{"compound": "Sn₃Si₁₅Ge₁₇Sb", "space_group": "R3m", "method": "DFT (LDA)", "remark": "doubtful", "maximum spin magnetic moment on a single atom [μB]": 0.000}
{"compound": "Al₅InN₆", "space_group": "P2/m", "system": "neutral V_Al defect (site 2 of 3), 24-atom simulation cell", "method": "DFT-PBE", "maximum spin magnetic moment on a single atom [μB]": 0.162}
{"compound": "AgCrSTe", "space_group": "Cm", "method": "DFT (LDA)", "maximum spin magnetic moment on a single atom [μB]": 2.580}
{"compound": "FeCoSi₂ (100) surface", "space_group": "P2₁", "system": "d_slab = 4.4 Å", "method": "DFT-r2SCAN", "maximum spin magnetic moment on a single atom [μB]": 2.540}
{"compound": "KMnP", "space_group": "P4/nmm", "system": "(100) surface, 5.7 Å film", "method": "DFT-PBE", "remark": "not the ground state", "maximum spin magnetic moment on a single atom [μB]": 2.829}
{"compound": "Sr₂FeO₃Cl (100) surface", "space_group": "P4/nmm", "system": "d_slab = 9.7 Å", "method": "DFT-r2SCAN", "remark": "not the ground state; doubtful: differences from other cells or methods may come from unequal k-meshes, smearings or other settings", "maximum spin magnetic moment on a single atom [μB]": 3.572}
{"compound": "TiVO₄ (100) surface", "space_group": "P-42₁m", "system": "d_slab = 9.1 Å", "method": "DFT-r2SCAN", "maximum spin magnetic moment on a single atom [μB]": 1.466}
{"compound": "PbBiFeTiO6", "space_group": "Imm2", "method": "mBJ", "maximum spin magnetic moment on a single atom [μB]": 4.050}
{"compound": "GaAl₂N₃", "space_group": "Cm", "system": "neutral V_Al defect (site 4 of 4), 36-atom simulation cell", "method": "DFT-r2SCAN", "maximum spin magnetic moment on a single atom [μB]": 0.517}
{"compound": "TiCrI₆", "space_group": "R3", "method": "PBE+D3(BJ)", "maximum spin magnetic moment on a single atom [μB]": 3.070}
{"compound": "KCrS2", "space_group": "R-3m", "system": "(11-20) surface, 7.2 Å film", "method": "DFT-r2SCAN", "maximum spin magnetic moment on a single atom [μB]": 3.163}
{"compound": "schafarzikite-type NiSb₂O₄", "method": "DFT-PBEsol", "remark": "not the ground state", "maximum spin magnetic moment on a single atom [μB]": 1.528}
{"compound": "silver manganese phosphate (AgMnPO₄)", "space_group": "P-1", "method": "TPSS", "maximum spin magnetic moment on a single atom [μB]": 4.537}
{"compound": "rutile vanadium dioxide (001) surface", "system": "d_slab = 7.1 Å", "method": "optB86b-vdW+U", "maximum spin magnetic moment on a single atom [μB]": 1.324}
{"compound": "Ni₂Cl₃Br", "space_group": "C2/m", "system": "isolated sheet, 1 layer thick", "method": "DFT-PBE", "maximum spin magnetic moment on a single atom [μB]": 1.472}
{"compound": "chromium(II) fluoride (CrF₂)", "space_group": "P2₁/c", "method": "DFT-PBEsol", "maximum spin magnetic moment on a single atom [μB]": 3.027, "experiment": "ordered moment 3.96 μB (distorted rutile, for Cr)"}
{"compound": "Bi₄V₄O₁₅Cl", "space_group": "P1", "method": "DFT-PBEsol", "maximum spin magnetic moment on a single atom [μB]": 0.598}
{"compound": "In₃Al₃As₅Sb", "space_group": "Cm", "system": "neutral V_As defect (next to 2 Al and 2 In), 36-atom simulation cell", "method": "HSEsol", "maximum spin magnetic moment on a single atom [μB]": 0.028}
{"compound": "scacchite (manganese(II) chloride)", "space_group": "R-3m", "system": "isolated sheet, 3-layer stack", "method": "LDA (VWN)+U", "remark": "not the ground state", "maximum spin magnetic moment on a single atom [μB]": 4.571}
{"compound": "CdSnF6", "space_group": "R-3", "system": "neutral Sn vacancy, under +1.2% of biaxial strain in the (0001) plane, 32-atom cell", "method": "DFT-PBEsol", "maximum spin magnetic moment on a single atom [μB]": 0.865}
{"compound": "3C-SiC", "space_group": "F-43m", "system": "neutral C interstitial, 54-atom cell", "method": "PBE+D3", "maximum spin magnetic moment on a single atom [μB]": 0.000}
{"compound": "vanadium tetrafluoride (VF₄)", "system": "isolated sheet", "method": "PBE+U", "maximum spin magnetic moment on a single atom [μB]": 1.003}
{"compound": "MgZnF4", "space_group": "Cmmm", "system": "In substituting for Zn, 1 in 4", "method": "mBJ", "maximum spin magnetic moment on a single atom [μB]": 0.666}
{"compound": "GdCl3", "space_group": "P63/m", "system": "(0001) surface, 6.1 Å film", "method": "revPBE", "maximum spin magnetic moment on a single atom [μB]": 7.074}